Simulation summary

1. Hf7Ta9N24 [R-3]: r²SCAN magnetization M 0.0 μB per atom
2. Ni8P [Cmmm]: DFT-LDA (remark: the magnetic order is undecided) magnetization M 0.2 μB per atom
3. BaAg2SiTe4 [I-42m]: r2SCAN+rVV10 magnetization M 0.0 μB per atom
4. AcZrO2N [Pnma]: r²SCAN magnetization M 0.0 μB per atom
5. Y2Ti(AsF6)4F6 [P-1]: r²SCAN magnetization M 0.0 μB per atom
6. NaCaAlTeO6 [P21]: r2SCAN+rVV10 magnetization M 0.0 μB per atom
7. Fe2O3 [C2/m]: HSE magnetization M 0.0 μB per atom; vs measured: Fe2O3 (γ (maghemite), cubic): saturation moment per atom = 0.48 μB
8. NaGaTe2 [C2/c]: r2SCAN+rVV10 magnetization M 0.0 μB per atom